Simulation summary

Calculations on Cs2MgH4 (space group I4/mmm) (-1.6% uniaxial strain along [100]) with SevenNet-l3i5+D3(BJ) (machine-learned potential) yield a lowest optical phonon at the zone centre (negative if imaginary) of -257.7 cm⁻¹.